First-principles data

Q: What does RPBE give for Ta substituting for Co at the coincidence interface of Si-terminated CoSi2(111) with Ta-terminated WC-type TaN(0001) (areal solute density 1/0.86 nm⁻², commensurate 7:12 surface cells, θ = 10.9°, ε(TaN) = -2.2%, -2.2%) (remark: the same calculation in r2SCAN missed its lab check; an idealized interface, with no sites tried inside the TaN; the conductor would break within itself first)?
A: The effect of solute on work of separation, per solute atom, Rice-Wang (positive = cohesion-enhancing, negative = embrittling), CoSi₂-side fracture surface carrying the solute is 0.90 eV.